Computed values

Crystal & Space group & Case & Functional & Remark & Result \\
\hline
InGaAlBN4 & I-4 & - & LDA & doubtful: it includes the strain energy of another functional's geometry & formation energy -0.78 eV/atom \\
GaAsSe4 & P-42c & - & rVV10 & - & lowest optical phonon at the zone centre (negative if imaginary) 37.31 cm⁻¹ \\
BaCaMo2O8 & I-4 & - & PBEsol+U & - & energy of mixing from BaMoO4 and CaMoO4 in the I41/a structure 31.64 meV/atom \\
Pt3Ni2Cd & P4/mmm & - & PBEsol & without LO-TO splitting & highest zone-center phonon frequency 243 cm-1 \\
HfZrNb2Ge2 & I4mm & - & PET-MAD-S 1.6 (machine-learned potential) & - & elastic constant C44 71.74 GPa; Poisson's ratio (Hill average) 0.351 \\
Sc3CuGa2AlGe2 & Amm2 & - & r²SCAN & - & electron-phonon coupling constant λ 0.405; electrons' mean free path at 300 K 5.593 nm \\
Nb3In & P4/mmm & - & MS-B86bl & - & formation energy -0.06 eV/atom \\
Cs2Ga2Bi2O & C2/m & - & revPBE0 & - & volume 34.0 Å³/atom \\
In2BP3 & I-4m2 & -1.5% biaxial strain in the (001) plane, other dimensions held & r²SCAN & - & energy relative to the unstrained cell 5.483 meV/atom; mean in-plane stress, positive in tension -2.877 GPa \\
ScGaN2 & R-3m & uniaxial [11-20] strain of +2.4%, laterally clamped & HSE06 & - & computed band gap 2.57 eV \\
Ba4CaO5 & I4/m & - & HSE06 & - & formation energy -2.59 eV/atom \\
LiBSiS4 & I-4 & - & SevenNet-l3i5 (machine-learned potential) & - & lowest optical phonon at the zone centre (negative if imaginary) 122.3 cm⁻¹ \\
Cs2PtH2 & I4/mmm & - & PBEsol & - & computed band gap 1.50 eV \\
SnPbGe3Si3 & Pm & (001) in-plane biaxial strain of -2% & PET-OMAD-S (machine-learned potential) & without LO-TO splitting & highest zone-center phonon frequency 391 cm-1 \\
MgCd2Sn2Te5 & I-4m2 & - & PBEsol & - & volume 37.6 Å³/atom \\
Sr3Ca3CoCu2Al3 & Cm & at 0.5 GPa & r²SCAN & - & computed band gap 0.00 eV \\
BaCrNiAs2 & I-4m2 & +2.4% biaxial strain in the (100) plane & r²SCAN & doubtful & lowest optical phonon at the zone centre (negative if imaginary) 73.93 cm⁻¹ \\
Ca2FeAgO6 & R-3 & - & PBEsol+DMFT & - & largest lasting moment of a d shell in the paramagnet 3.116 μB; largest instantaneous moment of a d shell 3.353 μB \\
Ni3In2Bi & P6/mmm & - & HSE06 & - & volume 17.5 Å³/atom \\
Hf2IrCo3 & R-3m & - & LDA & - & net magnetic moment 0.41 μB/atom \\
W3VGeSi7 & P4mm & - & r²SCAN & - & volume 13.4 Å³/atom \\
Zn2SnSiN4 & I-4 & +2% biaxial strain in the (001) plane, other dimensions held & PBEsol & - & computed band gap 1.23 eV \\
MnAl2Te4 & I-42m & - & PBEsol & - & largest spin moment on one atom 4.203 μB \\
Zr8HfTiGa2 & I4/mmm & - & HISS & - & density of states within about 0.4 eV of the Fermi level 0.861 states/eV per atom; energy of mixing from Zr4TiGa and Zr4HfGa in the P4/mmm structure 3.188 meV/atom \\